Calculated properties

Crystal & Symmetry & Case & Theory & Mean lattice thermal conductivity in HSE06 at 300 K [W/(m K)] & Lattice thermal conductivity in its worst direction at 300 K by the Boltzmann equation in HSE06 [W/(m K)] & Ratio of the best direction's lattice thermal conductivity to the worst's at 300 K by the Boltzmann equation in HSE06 & Mean width of the phonons, as a share of their frequency, at 300 K by the Boltzmann equation in HSE06 [%] & Share of the lattice thermal conductivity that is tunnelling between modes at 300 K by the Boltzmann equation in HSE06 [%] \\
\hline
InCdPS & Pmn2$_{1}$ & temperature: 300 & Boltzmann equation in the hybrid HSE06 & 17.3 & 15.00 & 1.27 & 0.59 & 0.22 \\
CuIrO2 & R-3m & temperature: 300 & Boltzmann equation in the hybrid HSE06 & 102.5 & 70.47 & 1.68 & 0.20 & 0.00 \\
yttrium nitride & F-43m & temperature: 300 & Boltzmann equation in the hybrid HSE06 & 72.3 & 72.28 & 1.00 & 0.60 & 0.28 \\
CaLi$_{2}$O$_{2}$ & P-3m1 & temperature: 300 & Boltzmann equation in the hybrid HSE06 & 8.4 & 7.81 & 1.11 & 3.23 & 4.67 \\